DFT results

Compound  Symmetry  Case  Functional  Remark  Result
Zn3MoN4  Pmn21  (001) surface, ending in N over Zn3Mo, from the bulk band edges  r2SCAN  -  electron affinity (EA) 4.84 eV
YCa2SrS4  P2/m, monoclinic  (001) slab, terminated by half a plane of SrCa over 2 S  r2SCAN  -  work function φ 2.95 eV
CuWO4  P-1  (221) surface, ending in half a plane of O over half a plane of O and CuO  r2SCAN  -  μ_loc (topmost Cu atoms) 0.61 Bohr magnetons
Hf7ZrO16  P-1  Nb on Hf's site, site 2i at 0.33 0.09 0.97  r2SCAN with HSE06 band edges  -  emission linewidth at 300 K for hole capture by the 0 charge state 0.63 eV
VNbP  Pnma, orthorhombic  (210) slab, terminated by P over Nb  r2SCAN  -  outward shift δz of outer P atoms with respect to mid-slab 0.02 Å
huntite-type HoAl3B4O12  -  missing Ho atom  HSE06  4f levels left out  ε(2-/3-) − E_v 1.87 eV; E_c − ε(2-/3-) 5.66 eV
BiSc2Se  R-3m, rhombohedral  (10-11) slab, terminated by half a plane of Se over Sc  r2SCAN  -  scalar surface stress ½ Tr f (positive if tensile) 0.5 N/m
PdSO4  C2/c  (001) surface, ending in half a plane of Pd over O, from the bulk band edges  HSE06  -  ionization energy 8.35 eV
YCmCl6  C2  -  r2SCAN+rVV10  -  μ_Cm 6.67 Bohr magnetons
Ti2O(PO4)2  P-1  (101) surface, ending in O over O, P, 2 O, OP and 2 O, from the bulk band edges  r2SCAN  -  electron affinity (EA) 7.03 eV
BiSb3Te6  Cm  (100) surface, ending in 2 Te over Sb, from the bulk band edges  HSE06  -  electron affinity (EA) 4.36 eV
HfZrO4  P-1  Al on Zr's site, in the growth that favours it most  r2SCAN with HSE06 band edges  -  formation energy for E_F in the middle of the band gap 1.18 eV
U2MnN3  Immm, orthorhombic  (001) slab, terminated by N over U  r2SCAN  -  scalar surface stress ½ Tr f (positive if tensile) 4.9 N/m
Ag2BeSnS4  I-42m  (103) surface, ending in Ag over S, from the bulk band edges  HSE06  -  ionization energy 6.03 eV
Heusler GaMnRu2  -  (111) slab, terminated by Ga over Ru  r2SCAN  -  work function φ 4.72 eV
ZnAg2SiS4  Pc, monoclinic  Li incorporated on the Zn sublattice, Δμ at the growth limit of lowest defect ΔH_f  r2SCAN with HSE06 band edges  -  formation energy for E_F in the middle of the band gap -0.35 eV
TaSe3  P2_1/m, monoclinic  (10-1) slab, terminated by Se over Se and Se  r2SCAN+rVV10  -  energy per unit area to cleave the crystal 25.4 meV/Å^2; scalar surface stress ½ Tr f (positive if tensile) 0.1 N/m
o-HfO2  Pca2_1, orthorhombic  Al incorporated on the Hf sublattice paired with Ta incorporated on the Hf sublattice  HSE06  some electrons of Al_Hf–Ta_Hf(-5) may be the host's own; Al_Hf–Ta_Hf(-5) may not be converged; some electrons of Ta_Hf(-4) may be the host's own  E_b (isolated defects minus complex) for (Al_Hf-Ta_Hf)^5- from Al_Hf^- + Ta_Hf^4- -0.28 eV
Cu2Mg2Sr3As4  P-3m1, trigonal  H interstitial  HSE06  -  ε(0/-) − E_v 0.02 eV; E_c − ε(0/-) 0.98 eV
CuLa3SiS7  P6_3, hexagonal  missing La atom, Δμ at the growth limit of lowest defect ΔH_f  r2SCAN with HSE06 band edges  further charges may be stable  formation energy for E_F in the middle of the band gap 1.50 eV
Nb2BaO4  Pbcm, orthorhombic  N incorporated on the O sublattice, 8e site (0.01, 0.15, 0.5)  r2SCAN with HSE06 band edges  -  ε(0/-) − E_v 0.04 eV; E_c − ε(0/-) 1.42 eV
InSiO3  P-31m  F on O's site, in the growth that favours it most  r2SCAN with HSE06 band edges  -  formation energy for E_F in the middle of the band gap 0.20 eV
SnMgF4  P-1, triclinic  (1-10) slab, terminated by half a plane of Sn2F2 over F, from the bulk band edges  HSE06  -  electron affinity (EA) 2.04 eV
Cs2MnBr4  Pnma  (100) surface, ending in Cs over Br and Cs, from the bulk band edges  r2SCAN+U+rVV10  -  ionization energy 5.22 eV